Calculations on the reaction [C2H3O2]* + Mo(cht)(CO)3 → [C2H3O2]Mo(cht)(CO)2* + CO (Mo(cht)(CO)3 = tricarbonyl(cycloheptatriene)molybdenum) at a full inhibitor layer of acetic acid (bound by AcOH + OH* → C2H3O2* + H2O; 3.4 per nm²) on amorphous SiO2 with 4.1 OH per nm² (1.45 nm² cell, gas at 10 Pa) with transition-state theory on ωB97M-V//r2SCAN+rVV10 (remark: not checked against measurements; an unconfirmed saddle; one patch of a glass that a learned potential made; the slab has a lower form; with estimated vibrations) yield an activation energy of the reaction from the adsorbed state, from the local Arrhenius slope at 250 °C of 1.52 eV, a log10 of the first-order rate constant for reaction of the adsorbed species, in s⁻¹, at 250 °C of -1.5, a log10 of the rate constant of the reverse reaction in s⁻¹ at 250 °C of 6.2 and a decadic logarithm of the reaction probability per incident molecule at 250 °C of -12.7.

Calculations on the reaction O-H* + MoO2Cl2 → O-MoO2Cl* + HCl at a full inhibitor layer of bis(dimethylamino)dimethylsilane (bound by SiMe2(NMe2)2 + H* → SiC4H12N* + C2H7N; 2.0 per nm²) on β-Si3N4(0001) with mixed OH/NH termination (6.0 and 6.0 groups per nm², respectively) (supercell area 1.50 nm², p_gas = 10 Pa) with transition-state theory on r2SCAN+rVV10 (remark: not checked against measurements; an unconfirmed saddle; the slab has a lower form; with estimated vibrations) yield an activation energy of the reaction from the adsorbed state, from the local Arrhenius slope at 400 °C of 1.66 eV, a log10(ν / s⁻¹) of the reaction out of the adsorbed state at 400 °C of 13.2, a log10 of the first-order rate constant for reaction of the adsorbed species, in s⁻¹, at 400 °C of 0.8, a log10 of the rate constant of the reverse reaction in s⁻¹ at 400 °C of 7.9 and a decadic logarithm of the reaction probability per incident molecule at 400 °C of -12.9.